Computed values

SevenNet-l3i5+D3(BJ) (machine-learned potential) gives Sn4S7Se (Pm) a G_VRH of 17.81 GPa, a Young's modulus (Voigt–Reuss–Hill average) of 45.35 GPa and a Poisson's ratio from the Hill-averaged bulk and shear moduli of 0.273.

revPBE predicts that AgSn₂ (Fm3̄m, No. 225) has a wavenumber of the lowest-lying optical phonon at the Brillouin zone centre (negative if imaginary) of 85.82 1/cm.

LAK gives Mn₃NiCu₂Al₆ (P2/m, No. 10) (at p = 4.5 GPa) a net magnetic moment μ of 0.8 μB/atom.

DFT (PBEsol) predicts that SiGe (Cm, No. 8) (applied [010]–[001] shear of +3%) has a mh* (harmonic average over directions) of 0.128 m_e.

DFT-LDA gives a sheet of Nb2WMoS6Se2 (+1.5% biaxial strain in its plane) an electronic density of states near the Fermi level (within about 0.2 eV) of 0.501 states/eV per atom.

DFT (PBEsol) gives Ga₄PAsSb₂ (Pm, No. 6) (+1.2% axial strain in the [100] direction) a cell volume per atom of 25 Å^3/atom.

LAK gives HgMg₄Te₅ (I4̄, No. 82) a mh* (harmonic average over directions) of 0.424 m_e.

PBE+U predicts that Fe3SO6 (R3) has a largest atomic spin magnetic moment of 4.190 Bohr magnetons.

Experiment gives SnO2 (rutile, P42/mnm) a formation enthalpy of -138.8 kcal/mol. DFT (PBEsol) predicts that SnO2 (P63/mmc) has a formation energy from the elements of -1.2 eV per atom.

DFT (PBE) predicts that BaPbAl4Te8 (P422) (-3% biaxial strain in the (001) plane) has a theoretical smallest direct gap of 1.641 eV.

Stillinger-Weber (force field) gives Cd2Hg2SeSTe2 (Pmm2) (-2.25% biaxial strain in the (010) plane) an E_strain of 7.182 meV atom⁻¹ and a mean in-plane stress σ∥ (positive = tensile) of -1.721 GPa.

DFT (PBE) gives a sheet of WMo₂S₆ a lattice constant a of 3.186 Å, a b of 16.55 Å, a mean nearest-neighbour (NN) spacing of 2.412 Å and a thickness d from the bottommost to the topmost atom of 3.132 Å.